Relaxed structures from a DFT study of these cases:
- tetrakis(dimethylamido)hafnium adsorbed on a full inhibitor layer of diethyl disulfide (bound by Et2S2 → 2 C2H5S*; 2.5 per nm²) on bare Ru(0001)
- the reaction Hf(NMe2)4 → C8H23HfN4* + H* (by C-H scission; Hf(NMe2)4 = tetrakis(dimethylamido)hafnium) at a full inhibitor layer of diethyl disulfide (bound by Et2S2 → 2 C2H5S*; 2.5 per nm²) on bare Ru(0001)
- the reaction [C2H5S]* + Hf(NMe2)4 → NMe2* + [C2H5S]Hf(NMe2)3 (Hf(NMe2)4 = tetrakis(dimethylamido)hafnium) at a full inhibitor layer of diethyl disulfide (bound by Et2S2 → 2 C2H5S*; 2.5 per nm²) on bare Ru(0001)
- the reaction Hf(NMe2)4 → Hf(NMe2)3* + NMe2* (Hf(NMe2)4 = tetrakis(dimethylamido)hafnium) at a full inhibitor layer of diethyl disulfide (bound by Et2S2 → 2 C2H5S*; 2.5 per nm²) on bare Ru(0001)
- tetrakis(dimethylamido)hafnium adsorbed on a full inhibitor layer of diethyl disulfide (bound by Et2S2 → 2 C2H5S*; 2.5 per nm²), less one molecule per cell, on bare Ru(0001)
- the reaction Hf(NMe2)4 → Hf(NMe2)3* + NMe2* (Hf(NMe2)4 = tetrakis(dimethylamido)hafnium) at a full inhibitor layer of diethyl disulfide (bound by Et2S2 → 2 C2H5S*; 2.5 per nm²), less one molecule per cell, on bare Ru(0001)
- the reaction Hf(NMe2)4 → C8H23HfN4* + H* (by C-H scission; Hf(NMe2)4 = tetrakis(dimethylamido)hafnium) at a full inhibitor layer of diethyl disulfide (bound by Et2S2 → 2 C2H5S*; 2.5 per nm²), less one molecule per cell, on bare Ru(0001)
- the reaction [C2H5S]* + Hf(NMe2)4 → NMe2* + [C2H5S]Hf(NMe2)3 (Hf(NMe2)4 = tetrakis(dimethylamido)hafnium) at a full inhibitor layer of diethyl disulfide (bound by Et2S2 → 2 C2H5S*; 2.5 per nm²), less one molecule per cell, on bare Ru(0001)

They can include metastable forms and reference structures, such as a clean host or a free molecule. Learned potentials proposed many of the starting structures, and made any amorphous part.

A slab (C20H54HfN4Ru100S6), relaxed in r2SCAN+rVV10 with the first 50 atoms held:
185
Lattice="13.485 0 0 -6.7425 11.6784 0 0 0 27.5" pbc="T T F"
Ru 0 1.557 6
Ru 2.697 1.557 6
Ru 5.394 1.557 6
Ru 8.091 1.557 6
Ru 10.788 1.557 6
Ru -1.349 3.893 6
Ru 1.348 3.893 6
Ru 4.045 3.893 6
Ru 6.742 3.893 6
Ru 9.439 3.893 6
Ru -2.697 6.229 6
Ru 0 6.229 6
Ru 2.697 6.229 6
Ru 5.394 6.229 6
Ru 8.091 6.229 6
Ru -4.046 8.564 6
Ru -1.349 8.564 6
Ru 1.348 8.564 6
Ru 4.045 8.564 6
Ru 6.742 8.564 6
Ru -5.394 10.9 6
Ru -2.697 10.9 6
Ru 0 10.9 6
Ru 2.697 10.9 6
Ru 5.394 10.9 6
Ru 1.348 0.779 8.126
Ru 4.045 0.779 8.126
Ru 6.742 0.779 8.126
Ru 9.439 0.779 8.126
Ru 12.136 0.779 8.126
Ru 0 3.114 8.126
Ru 2.697 3.114 8.126
Ru 5.394 3.114 8.126
Ru 8.091 3.114 8.126
Ru 10.788 3.114 8.126
Ru -1.349 5.45 8.126
Ru 1.348 5.45 8.126
Ru 4.045 5.45 8.126
Ru 6.742 5.45 8.126
Ru 9.439 5.45 8.126
Ru -2.697 7.786 8.126
Ru 0 7.786 8.126
Ru 2.697 7.786 8.126
Ru 5.394 7.786 8.126
Ru 8.091 7.786 8.126
Ru -4.046 10.121 8.126
Ru -1.349 10.121 8.126
Ru 1.348 10.121 8.126
Ru 4.045 10.121 8.126
Ru 6.742 10.121 8.126
Ru 2.695 1.549 10.228
Ru 8.089 1.549 10.245
Ru 10.79 1.556 10.233
Ru -1.347 3.896 10.241
Ru 1.346 3.898 10.239
Ru 6.746 3.897 10.221
Ru -2.688 6.231 10.229
Ru 2.694 6.229 10.229
Ru 5.393 6.233 10.238
Ru 8.09 6.238 10.247
Ru -4.053 8.571 10.247
Ru 4.049 8.562 10.25
Ru -2.695 10.891 10.246
Ru 0.002 10.892 10.23
Ru 2.7 10.888 10.248
Ru 0.007 1.535 10.291
Ru 5.4 1.557 10.259
Ru 4.046 3.895 10.258
Ru 9.442 3.897 10.258
Ru -0.003 6.219 10.257
Ru -1.357 8.571 10.266
Ru 1.356 8.564 10.256
Ru 6.744 8.587 10.255
Ru -5.398 10.91 10.284
Ru 5.409 10.91 10.278
Ru 4.046 0.778 12.305
Ru 6.749 0.767 12.319
Ru 9.449 0.787 12.29
Ru 0.001 3.149 12.283
Ru 2.69 3.087 12.295
Ru 5.398 3.122 12.319
Ru 8.086 3.121 12.312
Ru 10.782 3.104 12.31
Ru -1.322 5.429 12.332
Ru 1.326 5.425 12.331
Ru 4.044 5.452 12.317
Ru 6.742 5.466 12.3
Ru 9.432 5.459 12.315
Ru -2.702 7.815 12.337
Ru 0 7.781 12.272
Ru 2.696 7.81 12.338
Ru 5.429 7.767 12.262
Ru 8.068 7.798 12.276
Ru -4.034 10.075 12.294
Ru -1.381 10.109 12.338
Ru 1.38 10.107 12.327
Ru 4.04 10.078 12.286
Ru 1.326 0.754 12.378
Ru 12.16 0.781 12.351
Ru 6.718 10.108 12.449
S 2.671 6.212 14.015
S -2.646 6.251 14.022
S 0.044 10.873 14.021
S 2.867 1.631 14.08
S 10.611 1.632 14.079
S 6.828 4.002 14.07
H -0.246 2.75 14.312
H 4.293 9.38 14.284
H 6.13 7.744 14.574
H -4.122 9.811 14.58
N 6.369 9.855 14.591
H 7.804 8.294 14.755
C 4.961 10.012 14.938
H 4.644 11.054 14.869
C 6.77 8.522 15.039
H 1.041 3.67 15.147
H -0.116 6.974 15.249
H 5.668 1.693 15.286
H 8.635 2.026 15.317
C 0.129 3.076 15.301
H -1.17 8.377 15.382
H -2.616 10.222 15.372
H 3.85 3.311 15.459
H 8.372 4.978 15.593
H 6.835 5.842 15.6
C -3.654 9.925 15.578
H 2.502 10.358 15.614
Hf -6.083 11.6 15.564
C 9.659 1.862 15.659
C 3.631 2.261 15.663
H -0.643 3.751 15.696
C 7.291 4.855 15.667
H 1.506 8.916 15.656
C -2.131 6.494 15.785
C -0.933 7.411 15.831
C 0.408 10.764 15.844
H 4.66 0.405 15.938
H 10.172 3.926 15.851
C 2.647 6.064 15.86
C 4.87 1.469 15.995
H 4.788 6.066 16.023
H -3.646 8.92 16.029
H 4.765 9.661 15.959
N 0.337 1.918 16.136
H 2.483 5.004 16.059
H 6.668 8.414 16.128
C 1.63 9.91 16.09
H 7.285 0.115 16.18
H 9.718 0.911 16.193
H -1.905 5.501 16.177
H 1.773 6.62 16.202
H -3.001 6.897 16.31
H 4.048 7.645 16.287
H -0.491 10.358 16.314
H 2.849 2.168 16.415
N -4.382 10.871 16.386
C 10.198 3.022 16.46
C 3.932 6.576 16.466
H 11.231 2.849 16.762
H 7.25 3.092 16.925
C 6.855 4.109 16.907
H -0.597 7.563 16.863
H 5.212 1.702 17.008
H 5.768 4.047 16.967
H 11.724 0.928 17.19
H 1.82 9.814 17.164
N 6.404 11.079 17.315
H 9.602 3.185 17.362
C 0.524 2.375 17.501
H 3.942 6.403 17.546
H 1.364 3.086 17.583
C -3.848 10.966 17.724
H 4.328 11.053 17.745
H -2.821 11.353 17.734
C 11.945 0.049 17.789
H 7.214 4.63 17.799
H 7.563 9.4 17.835
H -0.363 2.913 17.878
H 0.718 1.539 18.172
H 5.829 9.221 18.161
C 6.673 9.936 18.159
H -3.819 9.98 18.212
H -4.465 11.624 18.337
H 12.041 0.364 18.841
H 6.818 10.239 19.209

A slab (C20H54HfN4Ru100S6), relaxed in r2SCAN+rVV10 with the first 50 atoms held:
185
Lattice="13.485 0 0 -6.7425 11.6784 0 0 0 27.5" pbc="T T F"
Ru 0 1.557 6
Ru 2.697 1.557 6
Ru 5.394 1.557 6
Ru 8.091 1.557 6
Ru 10.788 1.557 6
Ru -1.349 3.893 6
Ru 1.348 3.893 6
Ru 4.045 3.893 6
Ru 6.742 3.893 6
Ru 9.439 3.893 6
Ru -2.697 6.229 6
Ru 0 6.229 6
Ru 2.697 6.229 6
Ru 5.394 6.229 6
Ru 8.091 6.229 6
Ru -4.046 8.564 6
Ru -1.349 8.564 6
Ru 1.348 8.564 6
Ru 4.045 8.564 6
Ru 6.742 8.564 6
Ru -5.394 10.9 6
Ru -2.697 10.9 6
Ru 0 10.9 6
Ru 2.697 10.9 6
Ru 5.394 10.9 6
Ru 1.348 0.779 8.126
Ru 4.045 0.779 8.126
Ru 6.742 0.779 8.126
Ru 9.439 0.779 8.126
Ru 12.136 0.779 8.126
Ru 0 3.114 8.126
Ru 2.697 3.114 8.126
Ru 5.394 3.114 8.126
Ru 8.091 3.114 8.126
Ru 10.788 3.114 8.126
Ru -1.349 5.45 8.126
Ru 1.348 5.45 8.126
Ru 4.045 5.45 8.126
Ru 6.742 5.45 8.126
Ru 9.439 5.45 8.126
Ru -2.697 7.786 8.126
Ru 0 7.786 8.126
Ru 2.697 7.786 8.126
Ru 5.394 7.786 8.126
Ru 8.091 7.786 8.126
Ru -4.046 10.121 8.126
Ru -1.349 10.121 8.126
Ru 1.348 10.121 8.126
Ru 4.045 10.121 8.126
Ru 6.742 10.121 8.126
Ru -0.004 1.544 10.249
Ru 5.396 1.555 10.249
Ru 10.79 1.554 10.229
Ru -1.342 3.894 10.243
Ru 1.348 3.892 10.249
Ru 6.74 3.894 10.216
Ru -2.69 6.23 10.23
Ru 2.695 6.232 10.229
Ru 5.398 6.234 10.246
Ru -2.696 10.893 10.249
Ru 0.005 10.893 10.231
Ru 2.693 1.544 10.251
Ru 8.084 1.554 10.25
Ru 4.048 3.89 10.255
Ru 9.439 3.898 10.262
Ru 0 6.218 10.264
Ru 8.092 6.236 10.254
Ru -4.049 8.575 10.253
Ru -1.357 8.566 10.271
Ru 1.359 8.564 10.259
Ru 4.045 8.559 10.253
Ru 6.746 8.584 10.26
Ru -5.403 10.905 10.265
Ru 2.701 10.89 10.252
Ru 5.415 10.902 10.268
Ru 4.011 0.784 12.307
Ru 6.74 0.763 12.315
Ru 9.438 0.778 12.299
Ru 12.168 0.771 12.323
Ru 2.69 3.101 12.276
Ru 5.377 3.111 12.322
Ru 8.086 3.115 12.318
Ru 10.791 3.111 12.31
Ru 0.029 3.151 12.279
Ru -1.314 5.419 12.339
Ru 4.047 5.456 12.314
Ru 6.738 5.476 12.321
Ru 9.439 5.453 12.319
Ru 0.001 7.782 12.274
Ru 2.699 7.819 12.349
Ru 5.425 7.782 12.269
Ru 8.068 7.795 12.282
Ru -4.026 10.08 12.29
Ru -1.377 10.1 12.336
Ru 1.383 10.11 12.334
Ru 4.048 10.078 12.287
Ru 1.365 0.826 12.363
Ru 1.317 5.416 12.351
Ru -2.705 7.827 12.351
Ru 6.749 10.112 12.419
S 10.756 1.54 13.993
S 6.714 3.934 14.01
S -2.653 6.233 14.008
S 2.691 6.202 14.016
S 0.048 10.894 14.028
S 2.725 0.714 14.298
H 4.56 9.346 14.361
H -0.002 2.37 14.621
H 6.446 7.812 14.571
H 8.103 8.427 14.72
N 6.598 9.929 14.655
H 3.483 2.991 14.751
H 4.814 11.018 14.944
C 7.066 8.596 15.046
C 5.181 9.998 15.028
H -3.588 9.589 15.246
H -0.116 6.741 15.34
H 5.382 1.566 15.396
C 3.298 2.117 15.387
H 2.46 10.016 15.44
H 7.48 6.261 15.539
H -1.117 8.177 15.55
H 8.633 2.575 15.655
C 0.063 2.704 15.664
H 0.839 3.485 15.71
C 10.457 1.46 15.813
C 6.576 4.335 15.812
C -2.168 6.31 15.788
C 0.577 10.987 15.806
H 7.71 0.321 15.923
H -0.889 3.198 15.915
H 5.537 4.65 15.935
C 2.801 5.976 15.852
C -0.932 7.169 15.931
H 10.015 0.48 16
H 10.044 3.548 16.044
H 3.038 4.918 15.989
H 4.802 6.786 15.954
H 1.193 8.924 15.974
H 5.014 9.633 16.049
C 4.553 1.665 16.101
H 2.491 2.318 16.087
H 8.583 5.045 16.149
H -1.99 5.276 16.092
H 7.004 8.439 16.132
C 1.606 9.924 16.116
Hf -5.884 11.316 16.087
C 9.558 2.591 16.236
C 7.56 5.41 16.212
H 1.801 6.163 16.248
H -2.271 10.179 16.233
H 11.443 1.497 16.276
H -3.029 6.705 16.33
C -3.288 9.76 16.287
H 6.728 3.404 16.358
H 3.532 7.937 16.365
H -0.327 10.888 16.411
N 0.353 1.592 16.548
C 3.839 6.896 16.457
H 4.381 0.702 16.581
H -3.216 8.781 16.785
H 4.823 2.385 16.878
H -0.625 7.236 16.979
N -4.195 10.63 16.995
H 7.367 5.743 17.237
H 1.953 10.016 17.151
H 9.318 2.524 17.302
H 3.975 6.67 17.519
N 6.544 10.612 17.738
H 11.831 0.446 17.87
C 0.467 2.091 17.908
H 1.293 2.816 18.005
H 7.796 8.955 18.096
H 4.452 10.487 18.095
H -0.451 2.617 18.218
H 6.066 8.626 18.312
C 5.317 11.147 18.287
C 6.857 9.385 18.445
C -3.777 10.821 18.363
H -2.793 11.312 18.423
H 0.641 1.277 18.612
H -3.684 9.862 18.896
H -4.495 11.436 18.906
H 5.387 11.255 19.382
H 6.943 9.558 19.53

A slab (C12H30Ru100S6), relaxed in r2SCAN+rVV10 with the first 50 atoms held:
148
Lattice="13.485 0 0 -6.7425 11.6784 0 0 0 25" pbc="T T F"
Ru 0 1.557 6
Ru 2.697 1.557 6
Ru 5.394 1.557 6
Ru 8.091 1.557 6
Ru 10.788 1.557 6
Ru -1.349 3.893 6
Ru 1.348 3.893 6
Ru 4.045 3.893 6
Ru 6.742 3.893 6
Ru 9.439 3.893 6
Ru -2.697 6.229 6
Ru 0 6.229 6
Ru 2.697 6.229 6
Ru 5.394 6.229 6
Ru 8.091 6.229 6
Ru -4.046 8.564 6
Ru -1.349 8.564 6
Ru 1.348 8.564 6
Ru 4.045 8.564 6
Ru 6.742 8.564 6
Ru -5.394 10.9 6
Ru -2.697 10.9 6
Ru 0 10.9 6
Ru 2.697 10.9 6
Ru 5.394 10.9 6
Ru 1.348 0.779 8.126
Ru 4.045 0.779 8.126
Ru 6.742 0.779 8.126
Ru 9.439 0.779 8.126
Ru 12.136 0.779 8.126
Ru 0 3.114 8.126
Ru 2.697 3.114 8.126
Ru 5.394 3.114 8.126
Ru 8.091 3.114 8.126
Ru 10.788 3.114 8.126
Ru -1.349 5.45 8.126
Ru 1.348 5.45 8.126
Ru 4.045 5.45 8.126
Ru 6.742 5.45 8.126
Ru 9.439 5.45 8.126
Ru -2.697 7.786 8.126
Ru 0 7.786 8.126
Ru 2.697 7.786 8.126
Ru 5.394 7.786 8.126
Ru 8.091 7.786 8.126
Ru -4.046 10.121 8.126
Ru -1.349 10.121 8.126
Ru 1.348 10.121 8.126
Ru 4.045 10.121 8.126
Ru 6.742 10.121 8.126
Ru 2.694 1.552 10.232
Ru 10.795 1.555 10.233
Ru -1.348 3.896 10.245
Ru 6.745 3.897 10.224
Ru 9.441 3.896 10.248
Ru -2.691 6.236 10.229
Ru 2.697 6.232 10.23
Ru 5.394 6.236 10.244
Ru -4.046 8.566 10.249
Ru 0 10.893 10.232
Ru 5.399 10.893 10.248
Ru -0.001 1.544 10.259
Ru 8.094 1.55 10.254
Ru 5.399 1.558 10.262
Ru 1.351 3.899 10.253
Ru 4.052 3.896 10.264
Ru -0.001 6.22 10.263
Ru 8.089 6.237 10.255
Ru -1.36 8.572 10.271
Ru 1.363 8.566 10.264
Ru 4.046 8.565 10.258
Ru 6.743 8.57 10.26
Ru -5.398 10.898 10.254
Ru -2.696 10.898 10.253
Ru 2.707 10.9 10.253
Ru 1.315 0.743 12.334
Ru 4.038 0.779 12.312
Ru 6.748 0.769 12.322
Ru 9.446 0.78 12.325
Ru 12.169 0.751 12.336
Ru 2.693 3.113 12.315
Ru 5.403 3.121 12.331
Ru 8.084 3.126 12.299
Ru 10.794 3.106 12.308
Ru -0.006 3.157 12.278
Ru -1.311 5.421 12.341
Ru 1.315 5.421 12.344
Ru 4.041 5.46 12.311
Ru 6.747 5.495 12.335
Ru 9.438 5.451 12.315
Ru -2.707 7.836 12.349
Ru 0 7.786 12.276
Ru 5.441 7.816 12.297
Ru 8.048 7.823 12.295
Ru -4.047 10.069 12.293
Ru -1.383 10.108 12.349
Ru 1.39 10.107 12.327
Ru 4.055 10.074 12.294
Ru 6.744 10.114 12.305
Ru 2.711 7.839 12.356
S 2.673 1.539 14.003
S 10.87 1.592 14.033
S 6.84 3.962 14.038
S -2.666 6.249 13.997
S 2.684 6.222 14.003
S 0.041 10.867 14.019
H -0.009 2.076 15.297
H -0.858 3.62 15.271
H -0.785 7.932 15.417
H 8.523 4.622 15.547
H -0.156 6.292 15.539
H 2.055 9.35 15.56
H 2.541 11.036 15.599
C 7.562 4.137 15.732
H 4.5 4.674 15.735
C 2.823 1.422 15.847
H 4.966 1.353 15.756
C 11.386 1.927 15.781
H 8.251 2.097 15.751
C -0.778 2.665 15.802
C 2.8 5.984 15.837
C -2.288 6.441 15.795
C 0.419 10.728 15.832
H -2.543 11.45 15.82
H 4.92 6.376 15.908
C -0.887 6.987 15.959
C 1.858 10.309 16.044
H 2.078 5.199 16.068
H 1.967 0.832 16.178
C 4.147 0.791 16.208
H 2.723 2.444 16.217
H 10.574 2.506 16.227
H -2.406 5.448 16.238
C 4.212 5.607 16.225
H -3.056 7.109 16.189
H -0.294 10.003 16.228
H 6.942 0.029 16.257
H 11.443 0.951 16.267
H 6.915 4.818 16.286
H 2.468 6.921 16.287
C 7.703 2.787 16.399
H 6.725 2.352 16.61
H -0.462 2.856 16.832
H -0.657 7.156 17.015
H 2.073 10.228 17.114
H 4.282 0.767 17.294
H 8.24 2.882 17.347
H 4.288 5.481 17.309

A slab (C12H30Ru100S6), relaxed in r2SCAN+rVV10 with the first 50 atoms held:
148
Lattice="13.485 0 0 -6.7425 11.6784 0 0 0 25" pbc="T T F"
Ru 0 1.557 6
Ru 2.697 1.557 6
Ru 5.394 1.557 6
Ru 8.091 1.557 6
Ru 10.788 1.557 6
Ru -1.349 3.893 6
Ru 1.348 3.893 6
Ru 4.045 3.893 6
Ru 6.742 3.893 6
Ru 9.439 3.893 6
Ru -2.697 6.229 6
Ru 0 6.229 6
Ru 2.697 6.229 6
Ru 5.394 6.229 6
Ru 8.091 6.229 6
Ru -4.046 8.564 6
Ru -1.349 8.564 6
Ru 1.348 8.564 6
Ru 4.045 8.564 6
Ru 6.742 8.564 6
Ru -5.394 10.9 6
Ru -2.697 10.9 6
Ru 0 10.9 6
Ru 2.697 10.9 6
Ru 5.394 10.9 6
Ru 1.348 0.779 8.126
Ru 4.045 0.779 8.126
Ru 6.742 0.779 8.126
Ru 9.439 0.779 8.126
Ru 12.136 0.779 8.126
Ru 0 3.114 8.126
Ru 2.697 3.114 8.126
Ru 5.394 3.114 8.126
Ru 8.091 3.114 8.126
Ru 10.788 3.114 8.126
Ru -1.349 5.45 8.126
Ru 1.348 5.45 8.126
Ru 4.045 5.45 8.126
Ru 6.742 5.45 8.126
Ru 9.439 5.45 8.126
Ru -2.697 7.786 8.126
Ru 0 7.786 8.126
Ru 2.697 7.786 8.126
Ru 5.394 7.786 8.126
Ru 8.091 7.786 8.126
Ru -4.046 10.121 8.126
Ru -1.349 10.121 8.126
Ru 1.348 10.121 8.126
Ru 4.045 10.121 8.126
Ru 6.742 10.121 8.126
Ru 2.698 1.556 10.229
Ru 10.795 1.554 10.235
Ru 1.352 3.888 10.241
Ru 6.745 3.896 10.223
Ru -2.694 6.236 10.229
Ru 5.388 6.241 10.248
Ru 8.088 6.236 10.25
Ru -4.049 8.567 10.25
Ru 4.055 8.571 10.238
Ru -2.701 10.901 10.249
Ru -0.001 10.893 10.231
Ru 2.71 10.897 10.249
Ru 5.402 10.895 10.244
Ru 0.001 1.545 10.259
Ru 5.396 1.554 10.262
Ru 8.092 1.554 10.263
Ru -1.348 3.896 10.256
Ru 4.041 3.897 10.26
Ru 9.436 3.892 10.251
Ru -0.002 6.218 10.263
Ru 2.693 6.235 10.256
Ru -1.353 8.569 10.273
Ru 1.364 8.57 10.253
Ru 6.74 8.565 10.257
Ru -5.395 10.896 10.256
Ru 1.308 0.742 12.338
Ru 12.17 0.748 12.331
Ru 4.033 0.782 12.317
Ru 6.743 0.764 12.327
Ru 9.448 0.771 12.326
Ru 2.698 3.149 12.33
Ru 5.389 3.119 12.317
Ru 8.085 3.128 12.316
Ru 10.798 3.108 12.315
Ru 0.005 3.155 12.277
Ru -1.33 5.418 12.339
Ru 1.352 5.45 12.339
Ru 4.04 5.466 12.293
Ru 6.739 5.503 12.328
Ru 9.439 5.458 12.312
Ru -2.716 7.827 12.34
Ru 0.011 7.779 12.307
Ru 5.415 7.798 12.298
Ru 8.042 7.823 12.297
Ru -4.049 10.071 12.295
Ru -1.391 10.109 12.342
Ru 1.387 10.125 12.312
Ru 4.053 10.068 12.289
Ru 6.746 10.116 12.303
Ru 2.728 7.787 12.354
S 2.668 1.565 13.996
S 10.868 1.569 14.028
S 6.756 3.96 14.013
S -2.71 6.259 14.012
S 0.028 10.826 14.015
S 1.487 6.945 14.115
H 3.423 4.808 14.933
H -0.025 2.253 15.234
H 4.224 6.368 15.202
H -1.1 3.626 15.501
H 9.223 4.216 15.519
C 3.485 5.671 15.608
H -2.253 8.699 15.558
H 4.943 2.151 15.691
C 2.134 6.336 15.747
H 4.68 0.421 15.828
C 2.872 1.579 15.836
C 11.454 1.696 15.78
C 7.092 4.297 15.808
C -2.812 6.641 15.822
H 0.802 9.486 15.804
C 0.36 10.484 15.803
H 2.19 11.617 15.783
C -0.84 2.626 15.861
H 7.003 5.379 15.91
H -0.898 7.631 15.916
H 8.509 2.697 16.034
H -3.872 6.829 16.008
H 11.7 0.673 16.073
H 1.368 5.65 16.116
H 2.24 0.772 16.211
C 4.333 1.392 16.184
H 2.473 2.539 16.171
C 8.465 3.777 16.171
C -1.944 7.835 16.153
H -2.507 5.734 16.348
H -0.608 10.448 16.305
H 7.527 0.832 16.38
H 10.607 2.049 16.369
H 6.294 3.814 16.375
H 2.173 7.215 16.395
C 1.278 11.537 16.379
H 3.838 5.32 16.584
H -0.485 2.699 16.894
H 8.703 4.013 17.213
H -2.026 8.082 17.216
H 4.483 1.453 17.266
H 1.55 11.285 17.408

A slab (C20H54HfN4Ru100S6), relaxed in r2SCAN+rVV10 with the first 50 atoms held:
185
Lattice="13.485 0 0 -6.7425 11.6784 0 0 0 27.5" pbc="T T F"
Ru 0 1.557 6
Ru 2.697 1.557 6
Ru 5.394 1.557 6
Ru 8.091 1.557 6
Ru 10.788 1.557 6
Ru -1.349 3.893 6
Ru 1.348 3.893 6
Ru 4.045 3.893 6
Ru 6.742 3.893 6
Ru 9.439 3.893 6
Ru -2.697 6.229 6
Ru 0 6.229 6
Ru 2.697 6.229 6
Ru 5.394 6.229 6
Ru 8.091 6.229 6
Ru -4.046 8.564 6
Ru -1.349 8.564 6
Ru 1.348 8.564 6
Ru 4.045 8.564 6
Ru 6.742 8.564 6
Ru -5.394 10.9 6
Ru -2.697 10.9 6
Ru 0 10.9 6
Ru 2.697 10.9 6
Ru 5.394 10.9 6
Ru 1.348 0.779 8.126
Ru 4.045 0.779 8.126
Ru 6.742 0.779 8.126
Ru 9.439 0.779 8.126
Ru 12.136 0.779 8.126
Ru 0 3.114 8.126
Ru 2.697 3.114 8.126
Ru 5.394 3.114 8.126
Ru 8.091 3.114 8.126
Ru 10.788 3.114 8.126
Ru -1.349 5.45 8.126
Ru 1.348 5.45 8.126
Ru 4.045 5.45 8.126
Ru 6.742 5.45 8.126
Ru 9.439 5.45 8.126
Ru -2.697 7.786 8.126
Ru 0 7.786 8.126
Ru 2.697 7.786 8.126
Ru 5.394 7.786 8.126
Ru 8.091 7.786 8.126
Ru -4.046 10.121 8.126
Ru -1.349 10.121 8.126
Ru 1.348 10.121 8.126
Ru 4.045 10.121 8.126
Ru 6.742 10.121 8.126
Ru 2.698 1.558 10.229
Ru 10.795 1.554 10.232
Ru -1.348 3.89 10.25
Ru 1.348 3.892 10.232
Ru 6.746 3.892 10.223
Ru 9.438 3.89 10.246
Ru -2.692 6.238 10.229
Ru 5.391 6.237 10.234
Ru 8.092 6.242 10.246
Ru 4.05 8.567 10.248
Ru -2.693 10.901 10.249
Ru -0.002 10.891 10.231
Ru 2.701 10.902 10.243
Ru 0.005 1.546 10.265
Ru 5.391 1.551 10.263
Ru 8.094 1.554 10.264
Ru 4.038 3.896 10.25
Ru 0.003 6.217 10.253
Ru 2.689 6.233 10.254
Ru -4.053 8.555 10.257
Ru -1.354 8.567 10.271
Ru 1.361 8.571 10.253
Ru 6.756 8.563 10.263
Ru -5.39 10.9 10.256
Ru 5.407 10.895 10.255
Ru 1.309 0.753 12.338
Ru 4.031 0.788 12.321
Ru 6.744 0.765 12.325
Ru 9.45 0.773 12.326
Ru 12.162 0.766 12.331
Ru 2.694 3.143 12.315
Ru 5.383 3.116 12.31
Ru 8.084 3.123 12.314
Ru 10.794 3.109 12.314
Ru 0.006 3.153 12.273
Ru -1.326 5.413 12.321
Ru 1.353 5.454 12.335
Ru 4.034 5.466 12.286
Ru 6.736 5.476 12.296
Ru 9.451 5.452 12.305
Ru -2.704 7.806 12.337
Ru 0.005 7.775 12.297
Ru 2.71 7.767 12.344
Ru 5.388 7.785 12.294
Ru -4.041 10.089 12.294
Ru -1.376 10.113 12.332
Ru 1.384 10.121 12.316
Ru 4.033 10.083 12.296
Ru 6.737 10.152 12.318
Ru 8.029 7.811 12.374
H 5.386 9.358 13.359
S 2.719 1.628 14.028
S 10.872 1.585 14.044
S 6.733 3.939 13.998
S -2.66 6.203 14.009
S 0.009 10.827 14.016
S 1.533 6.911 14.156
H -4.314 10.202 14.279
C 7.635 7.796 14.544
H 3.835 5.05 14.656
H 6.606 7.431 14.699
H 8.315 6.967 14.796
H 4.177 8.83 15.111
H 0.065 2.17 15.197
H 4.349 6.651 15.223
H -3.521 8.867 15.16
C -4.357 9.572 15.227
H -0.94 3.61 15.325
H 3.536 10.445 15.332
N 7.856 8.951 15.367
C 3.741 5.781 15.477
H 5.141 1.276 15.587
H 9.112 4.066 15.649
H 3.491 3.16 15.671
C 2.295 6.155 15.682
C 11.517 1.759 15.773
C 3.183 2.12 15.759
C -0.734 2.636 15.781
C 6.974 4.054 15.83
C 0.079 10.461 15.828
H 8.423 2.466 15.853
H 1.674 5.285 15.909
C -2.602 6.18 15.858
H 0.533 9.469 15.88
C 3.782 9.512 15.865
H -1.524 8.039 16.014
H -4.174 10.293 16.029
H 11.728 0.738 16.104
H -2.513 5.129 16.139
H 6.861 5.113 16.079
H -0.501 6.611 16.053
H 1.846 11.66 16.12
C 8.34 3.504 16.177
H -3.577 6.549 16.184
H 2.833 9.088 16.231
H -0.958 10.397 16.163
C 4.296 1.243 16.28
H 6.159 3.487 16.287
H 3.977 0.203 16.364
H 2.27 2.066 16.354
H 10.702 2.174 16.37
H 4.154 5.32 16.38
C -1.458 7.015 16.384
H 2.176 6.899 16.474
H 7.085 0.788 16.577
C 0.867 11.511 16.579
H 0.659 0.128 16.745
H -0.382 2.793 16.806
N 4.72 9.71 16.946
Hf 6.675 9.142 17.059
H 4.627 1.582 17.267
H 8.523 3.557 17.255
H -1.476 7.035 17.478
H 1.017 11.202 17.617
C 0.948 0.092 17.807
H 3.746 11.419 17.755
H 1.984 0.457 17.868
H 8.146 5.848 17.937
H 8.787 7.499 17.946
N 6.689 7.391 18.087
C 4.116 10.426 18.054
H 0.309 0.812 18.343
H 5.661 5.558 18.314
N -5.915 10.429 18.337
C 8.006 6.852 18.364
H 4.663 7.022 18.437
H 3.254 9.874 18.46
C 5.64 6.598 18.679
H 4.836 10.569 18.865
H 8.194 6.777 19.447
C -5.5 10.336 19.713
H 5.734 6.552 19.775
H -4.445 10.626 19.84
H 7.868 9.313 20.075
H -6.095 10.996 20.365
